DFT results

crystal & space group & system & theory & remark & result \\
\hline
Cu$_{5}$Cd$_{2}$Al & No. 139 & - & DFT (PBEsol) & - & density of states within about 0.2 eV of the Fermi energy 0.236 states/eV per atom; Voigt–Reuss–Hill shear modulus 44.13 GPa; Young's modulus E in the Hill approximation 118.5 GPa; elastic tensor component C$_{11}$ 205.6 GPa; elastic tensor component C$_{12}$ 50.82 GPa; elastic tensor component C$_{13}$ 116.6 GPa \\
Cr$_{3}$Rh$_{4}$ & No. 139 & - & DFT-LDA & - & density of states within about 0.2 eV of the Fermi energy 0.995 states/eV per atom \\
TaRhAu & I4mm & - & r2SCAN meta-GGA & - & density of states within about 0.2 eV of the Fermi energy 0.535 states/eV per atom; mean Fermi velocity ⟨v$_{F}$⟩ 3.886 10⁵ m/s \\
MgNb$_{2}$B$_{6}$ & No. 191 & - & HLE17 & - & density of states within about 0.2 eV of the Fermi energy 0.181 states/eV per atom \\
NbTi$_{2}$SSe$_{5}$ & No. 156 & +2% biaxial strain in the (0001) plane & vdW-DF-cx & - & density of states within about 0.2 eV of the Fermi energy 0.483 states/eV per atom \\
Ta$_{3}$Sb$_{4}$ & No. 139 & - & WC & - & density of states within about 0.2 eV of the Fermi energy 0.429 states/eV per atom \\
BaRhIrSn2 & I-4m2 & +1.2% biaxial strain in the (100) plane & mBEEF & - & density of states within about 0.2 eV of the Fermi energy 0.348 states/eV per atom \\
Nb$_{4}$N$_{3}$ & No. 65 & - & r2SCAN meta-GGA & - & density of states within about 0.2 eV of the Fermi energy 0.466 states/eV per atom \\
Cr$_{3}$Fe & No. 63 & -0.8% biaxial strain in the (001) plane & DFT (PBEsol) & doubtful: the cells may be in different spin or electronic states, so their differences needn't come from the stated change & density of states within about 0.2 eV of the Fermi energy 1.153 states/eV per atom \\
La$_{2}$Ni$_{4}$Al$_{3}$Si & No. 115 & - & OFR2 & - & density of states within about 0.2 eV of the Fermi energy 0.733 states/eV per atom \\
NpPd$_{5}$Al$_{2}$ & No. 139 & - & r2SCAN meta-GGA & not the ground state & density of states within about 0.2 eV of the Fermi energy 0.568 states/eV per atom; spin polarisation near the Fermi level 63.05 %; largest single-site spin moment (m$_{max}$) 3.609 μ_B \\
Ni$_{6}$AgAu & No. 123 & no spin & HSE06 hybrid DFT & - & density of states within about 0.2 eV of the Fermi energy 0.903 states/eV per atom; energy with respect to the ferromagnetically initialized state 408.1 meV per Ni atom \\
Ti$_{2}$PtNiCu$_{2}$Al$_{2}$ & No. 115 & - & BEEF-vdW & - & density of states within about 0.2 eV of the Fermi energy 0.488 states/eV per atom \\
V$_{5}$Mo$_{4}$ & No. 164 & - & HISS & - & density of states within about 0.2 eV of the Fermi energy 0.742 states/eV per atom \\
zirconium monosulfide (ZrS) & No. 129 & +2% uniaxial strain along [100], other dimensions held & vdW-DF3-opt1 & - & density of states within about 0.2 eV of the Fermi energy 0.687 states/eV per atom; mean Fermi velocity ⟨v$_{F}$⟩ 4.883 10⁵ m/s; energy relative to the unstrained structure 4.262 meV per atom; uniaxial stress σ (positive in tension) 4.007 GPa \\
Sn$_{2}$GePb & No. 122 & -0.75% uniaxial strain along [001] & DFT (PBEsol) & - & density of states within about 0.2 eV of the Fermi energy 0.108 states/eV per atom; energy relative to the unstrained structure 0.259 meV per atom; uniaxial stress σ (positive in tension) -0.289 GPa \\